DFT results

Within DFT (r2SCAN), Sn₂SiGe₃N₈ (space group Pm) is found to have a Ge–neighbour distance averaged over the 4 closest atoms of 1.864 Å and a Si–neighbour distance averaged over the 4 closest atoms of 1.797 Å.

SiGe (space group Pm) was studied in DFT (PBE), where its Ge–neighbour distance averaged over the 4 closest atoms equals 2.443 Å.